Simulation summary

r2SCAN meta-GGA gives the (201) facet of triclinic Mg12Sb6ON17 in P1 (remark: may be polar) a γ_surf of 1.44 J m⁻².
DFT (PBEsol) predicts that the (0001) facet of hexagonal Cr2Pt2N in P63/mmc (NSP calculation) has a γ_surf of 1.53 J m⁻².
r2SCAN meta-GGA predicts that the (110) surface of Sc2SnO5 in Pnnm has a γ_surf of 0.85 J m⁻².
r2SCAN+rVV10 predicts that the (01-1) surface of (CO2)(TeF6) in P-1 has a γ_surf of 0.10 J m⁻².
DFT-LDA predicts that the (0001) facet of rhombohedral ErNiAl4Ge2 in R-3m (NSP calculation) has a γ_surf of 1.69 J m⁻².
r2SCAN meta-GGA gives the (100) surface of Zn2Sn3Ta2O13 in P-1 a γ_surf of 0.75 J m⁻².
r2SCAN meta-GGA predicts that the (301) surface of ZnBe15Se16 in C2/m (remark: perhaps lowered by a distortion) has a γ_surf of 0.08 J m⁻².
r2SCAN meta-GGA predicts that the (001) surface of Ba2Pt2ZnIn in P-4m2 has a γ_surf of 0.30 J m⁻².
r2SCAN+rVV10 gives the (110) facet of tetragonal In8AlAs9 in I-4m2 a γ_surf of 0.89 J m⁻².
r2SCAN+rVV10 predicts that the (11-21) surface of Sr5Bi3 in P63/mcm has a γ_surf of 0.70 J m⁻².
r2SCAN meta-GGA gives the (001) facet of monoclinic LaCoGa in C2/m a γ_surf of 0.76 J m⁻².
r2SCAN meta-GGA gives the (001) facet of orthorhombic W2Al3Si in C2221 a γ_surf of 2.08 J m⁻².
r2SCAN meta-GGA gives the (110) facet of chalcopyrite BeCN2 in I-42d a γ_surf of 1.82 J m⁻².
r2SCAN meta-GGA gives the (010) surface of TiSn3O8 in Cmmm a γ_surf of 1.04 J m⁻².
r2SCAN+rVV10 predicts that the (110) surface of B2AsP in Pmc21 has a γ_surf of 1.58 J m⁻².
r2SCAN+rVV10 gives the (100) surface of Zn3Se2S in Imm2 a γ_surf of 0.59 J m⁻².